DFT results

LDA predicts that CuCdS$_2$ (No. 115) (at a pressure of 6 GPa) has a computed energy gap of 0.00 eV. rev-vdW-DF2 gives cubic CaTiO3 (Pm-3m) a computed E$_g$^dir of 2.345 eV. When CaTiO3 (orthorhombic perovskite, Pnma) is measured, the smallest direct gap is 3.5 eV (Gamma-Gamma, approximate).